- CaLaGe3 (space group Cmcm, no. 63): r2SCAN formation energy per atom -0.72 eV/atom
- Y3Zr3NbN8 (space group R-3m, no. 166): r2SCAN formation energy per atom -1.78 eV/atom
- Rb2HoTmS4 (space group P2/m, no. 10): r2SCAN+rVV10 formation energy per atom -2.18 eV/atom
- Nb2Mo8Ga (space group C2/m, no. 12): r2SCAN formation energy per atom -0.04 eV/atom